Calculated properties

WC predicts that the (001) surface of KLiO (Cmce) (9.6 Å film) has an E_vac − E_CBM of 1.67 eV. N12-SX gives CdGeO3 (001) (C2/c) (7.9 Å thick) a VBM depth below vacuum of 7.53 eV. HSE06 gives InYAl2N4 (P3m1) (under +3% of biaxial strain in the (0001) plane (on the ordered crystal's own axes)) a calculated widest band gap in the vicinity of the Fermi level of 2.406 eV and a calculated E_LUMO − E_HOMO of 2.406 eV. PBEsol gives silver incorporated on the gold sublattice in Li2AuSn2 (Fddd) (1 in every 6 substituted) a ΔE_sub of 0.66 eV.